Computed values

Compound  System  Theory  Remark  Result
α-cristobalite SiO<sub>2</sub>(101) at a single-silanol coverage of 4.9 groups/nm²  etch step (*O)3Si(CH3) + HCl(g) → (*O)3SiCl + CH4(g) (HCl replacing CH3), simulation cell of 1.63 nm²  HSE06-D3(BJ)//r²SCAN+rVV10 with a ωB97M-V cluster correction  r2SCAN+rVV10 missed its lab check on barriers  E<sub>a</sub> (from the adsorbed state) 2.19 eV
Ge(100)-(2×1), with one F on each dimer atom  etch step (*Ge)2GeF2 + F(g) → (*Ge)GeF3 + *Ge• (F• breaking the Ge-Ge back bond; once the site has reacted with 1 F2), 1.28 nm² cell  r²SCAN+rVV10  this method missed its lab check on barriers; a barrierless path may exist; any barrier to the etchant's arrival is left out; its electronic state is in doubt; no saddle was found; semilocal DFT tends to lower or remove radicals' barriers  activation energy from the initial state 0.08 eV; overall activation barrier (maximum energy increase from any state to a subsequent one) 0.08 eV
β-Si3N4(0001) with 6.0 NH2 and 6.0 NH per nm²  etch step (*N)2(*NH)SiF + HF(g) + MeOH(g) → (*N)2SiF2···*NH2 + CH3OH(g) (HF adding across the Si-N back bond (to *NH), with MeOH as the proton's relay), 1.50 nm² cell  HSE06-D3(BJ)//r²SCAN+rVV10 with a ωB97M-V cluster correction  r2SCAN+rVV10 missed its lab check on barriers; a higher saddle may lie on the way  E<sub>a</sub> (from the adsorbed state) 1.55 eV; E<sub>TS</sub> (relative to separated reactants) 0.12 eV; energy barrier for the back reaction from the adsorbed product complex 0.54 eV; overall energy barrier (largest increase from any state to a subsequent one, including desorption) 1.64 eV
Si(100)-(2×1) with one Si–OH and one Si–H on every dimer (same-side OH ordering along the row)  reaction O-H* + O-GaMe2* → (O)2GaMe* + CH4 (later ligand exchange; following O-H* + GaMe3 → O-GaMe2* + CH4; the grafted Ga is bonded to one O and one OH of the surface), in-plane supercell area of 1.18 nm²  r²SCAN+rVV10  this method missed its lab check on barriers  reaction barrier 1.07 eV; back-reaction barrier from the surface-bound products 1.39 eV